Simulation summary

compound	space group	case	method	result
YIn3N4	No. 221	germanium-for-nitrogen substitution (Ge_N) (next to 6 In), 1 in 16	SCAN	density of states within about 0.4 eV of the Fermi level 0.209 states/eV per atom
rutile-type CrO2	-	neutral interstitial oxygen (O_i), 24-atom cell	PBEsol	density of states within about 0.4 eV of the Fermi level 0.334 states/eV per atom; spin polarisation near the Fermi level 95.82 %; net spin moment of the cell 16 μB; largest spin moment on one atom 1.751 μB
Ta2VC3	No. 164	-	LDA	density of states within about 0.4 eV of the Fermi level 0.420 states/eV per atom
ZrNbN2	No. 51	oxygen-for-nitrogen substitution (O_N) (next to 2 Nb and 4 Zr), 12.5% O	WC	density of states within about 0.4 eV of the Fermi level 0.361 states/eV per atom
InH2F	No. 123	gallium-for-indium substitution (Ga_In), 1 in 8	PBE	density of states within about 0.4 eV of the Fermi level 0.054 states/eV per atom
RhPt	No. 166	neutral antisite rhodium on the platinum sublattice (Rh_Pt), 32-atom cell	WC	density of states within about 0.4 eV of the Fermi level 1.546 states/eV per atom
HfZrGa	No. 46	-	TPSS	density of states within about 0.4 eV of the Fermi level 0.971 states/eV per atom
Al	No. 166	-	r2SCAN+D4	density of states within about 0.4 eV of the Fermi level 0.203 states/eV per atom